{"formula": "La₃Zn₁₁", "sg": "Immm, #71", "xc": "r²SCAN", "average La Bader charge [e]": 1.37, "average Zn Bader charge [e]": -0.37}
{"formula": "La₄AsTeSe₂", "sg": "P2/m, #10", "xc": "r2SCAN+rVV10", "average La Bader charge [e]": 1.56, "average As Bader charge [e]": -1.83, "average Te Bader charge [e]": -1.40, "average Se Bader charge [e]": -1.51}
{"formula": "Li₄VN₃", "sg": "Ibca, #73", "xc": "r²SCAN", "average Li Bader charge [e]": 0.86, "average V Bader charge [e]": 1.92, "average N Bader charge [e]": -1.79}
{"formula": "Fr₃IBr₂", "sg": "P-3m1, #164", "xc": "r2SCAN+rVV10", "average Fr Bader charge [e]": 0.83, "average I Bader charge [e]": -0.81, "average Br Bader charge [e]": -0.84}
{"formula": "Mn₃InSb₅", "sg": "P6/mmm, #191", "xc": "r²SCAN", "average Mn Bader charge [e]": 0.36, "average In Bader charge [e]": 0.47, "average Sb Bader charge [e]": -0.31}
{"formula": "Na₃AgS₂", "sg": "Ibam, #72", "xc": "r²SCAN", "average Na Bader charge [e]": 0.84, "average Ag Bader charge [e]": 0.18, "average S Bader charge [e]": -1.35}
{"formula": "Sc₃Mg₂Cu₃", "sg": "Immm, #71", "xc": "r²SCAN", "average Sc Bader charge [e]": 1.44, "average Mg Bader charge [e]": 0.54, "average Cu Bader charge [e]": -1.80}
{"formula": "NaYMnWO₆", "sg": "P2₁, #4", "xc": "r2SCAN+U", "average Na Bader charge [e]": 0.89, "average Y Bader charge [e]": 2.26, "average Mn Bader charge [e]": 1.58, "average W Bader charge [e]": 3.16, "average O Bader charge [e]": -1.31}
{"formula": "C20H14O2", "sg": "P-1", "xc": "r2SCAN+rVV10", "average C Bader charge [e]": 0.03, "average H Bader charge [e]": 0.13, "average O Bader charge [e]": -1.21}
{"formula": "Hf₃ZrSi₄", "sg": "Pm, #6", "xc": "r²SCAN", "average Hf Bader charge [e]": 1.37, "average Zr Bader charge [e]": 1.35, "average Si Bader charge [e]": -1.36}
{"formula": "LaPt2GaSi", "sg": "P4/nmm", "xc": "r²SCAN", "average La Bader charge [e]": 1.65, "average Pt Bader charge [e]": -1.45, "average Ga Bader charge [e]": 0.42, "average Si Bader charge [e]": 0.84}
{"formula": "Ba6SeS5", "sg": "C2/m", "xc": "r2SCAN+rVV10", "average Ba Bader charge [e]": 1.46, "average Se Bader charge [e]": -1.43, "average S Bader charge [e]": -1.47}